Calculated properties

Compound & Space group & Theory & Result \\
\hline
SmAgSi & P-62m & r2SCAN & mean Bader atomic volume of samarium 18.9 Å3; mean Bader atomic volume of silver 20.9 Å3; mean Bader atomic volume of silicon 22.9 Å3 \\
Pt2Pd8Te & C2/m & r2SCAN & mean Bader atomic volume of palladium 14.9 Å3; mean Bader atomic volume of platinum 16.9 Å3; mean Bader atomic volume of tellurium 17.8 Å3 \\